Simulation summary

CCSD(T)//ωB97X-D3(BJ) run on gaseous CrI3, name: chromium triiodide (remark: not checked against measurements; includes a large, rough spin-orbit shift) finished: vertical ionization energy = 9.03 eV
B2GP-PLYP-D3(BJ)//ωB97X-D3(BJ) run on gaseous Ir(C5Me5)(CO)2, name: dicarbonyl(pentamethylcyclopentadienyl)iridium (remark: not checked against measurements) finished: vertical ionization energy = 6.92 eV, first adiabatic ionization energy = 6.77 eV
PBE0-D3(BJ)//ωB97X-D3(BJ) run on gaseous Si(OMe)(OEt), name: ethoxo(methoxo)silicon (remark: not checked against measurements) finished: vertical ionization energy = 8.95 eV, first adiabatic ionization energy = 8.28 eV
B2GP-PLYP-D3(BJ)//ωB97X-D3(BJ) run on gaseous c-C3F6O, name: hexafluoropropylene oxide finished: vertical ionization energy = 12.84 eV